Simulation summary

4H-SiC, B_Si-C_i associate, 4H polytype, charge 0, Cs symmetry, local vibrational mode: the 3rd highest of 5
functional: DFT-r2SCAN
vibrational frequency in the harmonic approximation: 1038 cm⁻¹
harmonic frequency with ¹³C substituted for ¹²C at the defect C atom: 1017 cm⁻¹

a-Ta50Si20N30, nonmagnetic calculation, bond cutoff 0.45 Å above the sum of the covalent radii
functional: DFT-r2SCAN
remark: a learned potential made the glass
mean Ta-Si coordination number (Si around central Ta): 2.76
mean Ta-Ta coordination number: 9.15

gas-phase dissociation NHiPr⁺ (rearranged) → iPr⁺ + NH, parent molecule: isopropylaminyl radical
functional: ωB97M-V//ωB97X-D3(BJ)
remark: not checked against measurements
dissociation energy at 0 K: 5.79 eV

h-BN, Si_B, at the measured lattice, charge +1, atom: N with 3 B at 1.53 Å and 1 Si at 1.96 Å, 2.0 Å from the defect
functional: DFT-r2SCAN
QTAIM atomic charge of N in the ground state: -2.28 e
Δq_Bader(N) relative to the pristine bulk: -0.06 e

a-Ga2O3, O atom (bonded to 3 Ga; 2.91 Å from the defect) at an O vacancy (charge 0; the missing O was bonded to 3 Ga; nearest metals Ga at 1.4 Å, Ga at 1.5 Å, Ga at 2.3 Å, Ga at 3.2 Å and Ga at 3.6 Å)
functional: HSE06 on r2SCAN geometries
remark: such values missed their lab check; a learned potential made the glass; the sign means little, as η is near 1
¹⁷O quadrupolar coupling constant C_Q: 5.23 MHz

AlH3(NMe3) adsorbed on α-cristobalite SiO2(101) with 4.9 single silanols per nm², molecular adsorbate, areal density 0.61 nm⁻²
functional: ωB97M-V//r2SCAN+rVV10
remark: the same calculation in r2SCAN+rVV10 missed its lab check
energy of adsorption, negative when adsorption is favorable: -0.84 eV

rutile TiO2 with 2 Y for Ti and 1 O vacancy in 8 formula units, lowest arrangement found, (001) film at +2% biaxial strain, space group Imm2, the ideal rutile cell's axes a ≤ b, single domain at 0 K and fixed strain
functional: DFT-PBEsol
remark: the same calculation in r2SCAN+rVV10 missed its lab check; undoped rutile TiO2 comes out much too soft
effective out-of-plane k value over ±1 MV/cm: 39.7
electric-field-induced polarisation normal to the film plane at 1 MV/cm: 3.42 μC/cm2
capacitive energy density at 1 MV/cm (E ⊥ film plane): 1.70 J/cm³

baddeleyite-type HfO2, F_O-F_i associate, charge +1, spin 1/2, on the O site with 3 Hf at a mean 2.08 Å, about C1 symmetry, nucleus: F with 1 O at 2.13 Å, 3 Hf at 2.22 to 2.47 Å and 1 F at 2.29 Å, part of the defect, 2.13 Å from the atom with the most spin
functional: PBEsol on HSE06 geometries
remark: a lower, rearranged state exists
Voronoi atomic spin population ρ: 0.090 electrons